4H-SiC (space group P63mc), interstitial Cu, 4H polytype, charge +1, no free-carrier scattering, 1e20 defects/cm³, averaged over directions by r²SCAN + T-matrix and Boltzmann transport (remark: this method missed its lab check on dopants that give free carriers; the defect's scattering is probably a little low) => lattice thermal conductivity at 300 K (free paths limited by boundaries to 20 nm) 25.5 W/(m K), lattice thermal conductivity at 300 K (free paths limited by boundaries to 100 nm) 55.1 W/(m K), lattice thermal conductivity at 300 K (free paths limited by boundaries to 1000 nm) 93.8 W/(m K)
InGaZnO₄ (space group P2/m), W on the In site neighboring an O interstitial, row-ordered Ga/Zn, charge state +3, at the In site coordinated by 6 O (2.17–2.23 Å) and the O site coordinated by 1 Ga (1.94 Å) and 3 In (2.21–2.23 Å) by r²SCAN => Bader charge of Ga (one atom 3.3 Å from the defect's centre) 1.95 e, Bader charge of In (one atom 3.4 Å from the defect's centre) 1.95 e, Bader charge of O (one atom 4.1 Å from the defect's centre) -1.28 e, Bader charge of O (one atom 5.9 Å from the defect's centre) -1.29 e, Bader charge of O (one atom 6.0 Å from the defect's centre) -1.30 e
oxidation of the Si–H bond in the SiGe cluster model Si(GeH₃)₂(SiH₃)–H by H₂O₂ in aqueous solution, microsolvated by 3 additional H2O, c(etchant) = 1 mol/L, oxidation in multiple steps by LC-ωPBE-D3(BJ)/SMD//B3LYP-D4 (remark: this method missed its lab check; the change with temperature is unreliable) => log10 of the Eyring rate per bond in s⁻¹ (80 °C, 1 mol/L of etchant) -13.0
Mg-Ta co-doped wurtzite AlN with 16.7% Mg and 8.33% Ta on the cation sites, (0001) film, equibiaxial strain +3%, one SQS realization (Al₃₆Mg₈Ta₄N₄₈), single polarization domain by r²SCAN (remark: not checked against measurements) => piezoelectric constant e33 2.62 C/m², piezoelectric constant e31 -0.39 C/m², piezoelectric constant e15 -0.07 C/m², piezoelectric constant e31,f of a clamped film -1.83 C/m²
amorphous SiO₂ with a surface OH density of 4.1 nm⁻², band of the antisymmetric Si-Cl stretch of Cl bonded to Si (mixed with the motion of the slab's own bonds; the higher in wavenumber of 2 such; one mode per cell) at the reacting site after the step O-H* + SiCl4 → O-SiCl3* + HCl, cell area 1.5 nm² by r²SCAN+rVV10 (remark: one small patch, and a learned potential made the glass; the product may have lower forms; less sure, as it couples to atoms that were held) => share of the named motion in the band 69 %
Hf(NH₂)Cl on the Hf/N-terminated (100) surface of HfN by r²SCAN+rVV10//rev-vdW-DF2 (remark: the same calculation in rev-vdW-DF2 missed its lab check; the program warned about an electronic state) => formation energy (against Hf(s), HCl(g), NH3(g) and H2(g)) -3.76 eV
a-InGaZnO (In:Ga:Zn = 3:1:2), Ga atom (bonded to 4 O; 3.52 Å from the defect) at an O vacancy holding two H (charge +2; as one H on metal and a hydroxyl; the missing O was bonded to 4 In; nearest metals In at 2.0 Å, In at 2.2 Å, In at 2.3 Å, In at 2.5 Å and Ga at 3.5 Å) by HSE06 on r²SCAN geometries (remark: such values missed their lab check; a learned potential made the glass; includes a lasting rearrangement of the glass) => quadrupole coupling C_Q of ⁷¹Ga 26.1 MHz
sinoite (Si₂ON₂), Mn on the Si site, μ_i = μ_i(pure element) for every species by HSE06 (remark: a hybrid suits this metal reservoir poorly; not checked against measurements) => formation energy with Fermi level in mid gap 3.27 eV, most stable charge with Fermi level in mid gap -1 e, formation energy with Fermi level at valence band top (charge +1) 3.42 eV, formation energy with Fermi level at valence band top (charge 0) 4.44 eV, formation energy with Fermi level at valence band top (charge -1) 6.57 eV, formation energy with Fermi level at valence band top (charge -2) 10.38 eV
RuO(OH) adsorbed on Ru/Si-terminated CsCl-type RuSi(110) by optB88-vdW//rev-vdW-DF2 (remark: the same calculation in rev-vdW-DF2 missed its lab check) => formation energy (against Ru(s), H2O(g) and H2(g)) 0.98 eV
Si–C bond cleavage by HF in the low-k organosilicate cluster model Si(OSiH₃)(OH)₂-CH₃ in aqueous solution, 3 additional explicit water molecules, 1 M etchant, associative mechanism by B3LYP-D4/C-PCM (remark: this method missed its lab check) => Gibbs energy rise at 25 °C (between the two points that set ωB97M-V's barrier) 183.9 kJ/mol
Co(CO)(NO)(ads) → Co(NO)(ads) + CO(ads) on mixed-terminated (Co/Si) CoSi(100) by harmonic transition-state theory on r²SCAN+rVV10//rev-vdW-DF2 (remark: the same calculation in rev-vdW-DF2 missed its lab check on barriers; the slab's lower magnetic state isn't used) => log10 of the forward rate constant in s⁻¹ (200 °C) 8.6, log10 of the forward rate constant in s⁻¹ (300 °C) 9.4, log10 of the forward rate constant in s⁻¹ (400 °C) 10.0, log10 of the backward rate constant in s⁻¹ (300 °C, per site at unit coverages) 10.0
gas-phase reaction SiMe2(OH)2 → SiMe(OH)2 + Me by ωB97M(2)//PBE0-D3(BJ) => bond dissociation enthalpy at 298 K 404.1 kJ/mol